| Formula | Space group | Case | Theory | Remark | Result |
|---|---|---|---|---|---|
| rhombohedral Ca3SiO5 | R3m | neutral Ca vacancy (site 1 of 3), 27-atom cell | PBE+rVV10L | - | total spin moment per cell 1.997 μB; maximum site-projected spin moment 0.442 μB |
| trigonal Ga5Al3As8 | P3m1, #156 | neutral Vac_Ga (site 4 of 5), 48-atom cell | r2SCAN meta-GGA | doubtful: the moment doesn't fit the electron count, so bands are partly filled on this k-mesh | total spin moment per cell 1.333 μB; maximum site-projected spin moment 0.172 μB |
| trigonal In3As2Sb | P3m1, #156 | Sn_Sb, 1 in 4 | PBEsol+D3 | doubtful: the moment doesn't fit the electron count, so bands are partly filled on this k-mesh | total spin moment per cell 0.626 μB; maximum site-projected spin moment 0.076 μB |
| orthorhombic MnNiF4 | Cmmm, #65 | Bi_Ni, 1 in 4 | r2SCAN meta-GGA | - | total spin moment per cell 15 μB; maximum site-projected spin moment 4.204 μB |
| orthorhombic BN | Cmc21, #36 | Si_N, under +1% of biaxial strain in the (11-20) plane, 1 in 16 | TPSS | - | total spin moment per cell 1 μB; maximum site-projected spin moment 0.126 μB |
| rhombohedral Sc2PbSnO6 | R3, #146 | neutral Vac_Sc (site 2 of 2), 30-atom cell | DFT (PBEsol) | - | total spin moment per cell 0.924 μB; maximum site-projected spin moment 0.097 μB |
| zinc-blende MgTe | - | Sb_Mg, 6.25% Sb | DFT (PBE) | - | total spin moment per cell 0.996 μB; maximum site-projected spin moment 0.229 μB |
| spinel Zn2SnO4 | Fd-3m, #227 | neutral Vac_Sn, 28-atom cell | r2SCAN meta-GGA | - | total spin moment per cell 4.001 μB; maximum site-projected spin moment 0.642 μB |
| layered LiNbO2 | - | F_O, 1 in 16 | DFT-LDA | doubtful | total spin moment per cell 0.125 μB; maximum site-projected spin moment 0.017 μB |
| MnBi2Te4 | R-3m | neutral Mn vacancy, 28-atom cell | DFT-LDA | - | total spin moment per cell 13.09 μB; maximum site-projected spin moment 3.863 μB |
| rock-salt TlBr | Fm-3m, #225 | neutral Tl_i, 32-atom cell | DFT-LDA | doubtful | total spin moment per cell 0.000 μB; maximum site-projected spin moment 0.000 μB |
| tetragonal K2PdBr4 | P4/mmm, #123 | Cu_Pd, 25% Cu | DFT (PBEsol) | - | total spin moment per cell 1 μB; maximum site-projected spin moment 0.421 μB |
| Sc4In2AlN7 | R3m | neutral In vacancy (site 2 of 2), 42-atom cell | DFT (PBE) | doubtful: the moment doesn't fit the electron count, so bands are partly filled on this k-mesh | total spin moment per cell 1.355 μB; maximum site-projected spin moment 0.212 μB |
| trigonal MnFe5Se6 | P-3m1, #164 | In_Fe (site 2 of 3), 20% In | DFT-LDA | doubtful | total spin moment per cell 4.534 μB |
| monoclinic Pb5Zr3Ti2O15 | Cm, #8 | Ga_Pb (site 3 of 5), 1 in 5 | r2SCAN meta-GGA | - | total spin moment per cell 1 μB; maximum site-projected spin moment 0.152 μB |
| monoclinic AlGa2As3 | Cm, #8 | neutral Vac_Ga, 36-atom cell | DFT (PBEsol) | doubtful: it relaxed to a cell whose proportions differ from the given one's by over 8% | total spin moment per cell 0.117 μB; maximum site-projected spin moment 0.015 μB |